{"compound": "natisite-type Na2TiGeO5", "system": "temperature: 300, mass of: Na, mass: 5.8", "method": "Boltzmann equation in r²SCAN, with Na's mass set to 5.8", "mean relative phonon linewidth at 300 K (BTE, r2SCAN, one element's mass changed) [%]": 14.17}
{"compound": "Cu15Si4", "space_group": "I-43d", "method": "r²SCAN, from the optical spectrum", "Drude plasma frequency [eV]": 4.22}
{"compound": "orthorhombic thallium silver sulfide (TlAgS)", "space_group": "Pnma, orthorhombic", "method": "HSE06", "calculated VBM–CBM gap [eV]": 1.07}
{"compound": "Rb3Nb(O2)4", "space_group": "I-42m", "method": "r2SCAN", "electronic contribution to the dielectric constant from r2SCAN": 2.67}
{"compound": "monoclinic Na2ZnGeO4", "space_group": "Pc, monoclinic", "method": "r²SCANh", "magnetization M [μ_B/atom]": 0.00}
{"compound": "CoPt3", "space_group": "Pm-3m", "method": "Meep, on r²SCAN+rVV10", "WGP extinction ratio at 365 nm [dB]": 27.8, "TM transmittance of the wire-grid polarizer at 365 nm [%]": 71}
{"compound": "Mg2Si2AsP3", "space_group": "C2", "method": "r2SCAN", "phononic thermal conductivity κph parallel to the crystallographic a axis at 300 K from the BTE at the r2SCAN level [W/mK]": 19.11, "κ_lat,b (300 K, BTE, r2SCAN) [W/mK]": 18.44, "c-axis lattice thermal conductivity at 300 K from the Boltzmann transport equation with r2SCAN [W/mK]": 21.05, "phonon mean-free-path at a normalised accumulated thermal conductivity of 0.5 at 300 K (Peierls–Boltzmann equation, r²SCAN) [nm]": 187.5, "isotope-pure κph at T = 300 K, averaged over directions (BTE, r2SCAN) [W/mK]": 20.24, "proportion of heat-carrying phonon scattering due to four-phonon interactions in an r2SCAN BTE calculation at 300 K [%]": 6.4}
{"compound": "rhombohedral manganese tin fluoride (MnSnF6)", "space_group": "R-3, rhombohedral", "method": "r2SCAN", "ΔHf [eV per atom]": -2.82}